compound	symmetry	system	functional	result
NbB4	C2/m, No. 12	-	HSE	bulk modulus 260 GPa
In3AlN4	P3m1, No. 156	Zn incorporated on the In sublattice (site 1 of 6), 1 in every 18 substituted	r²SCAN	substitution energy 1.23 eV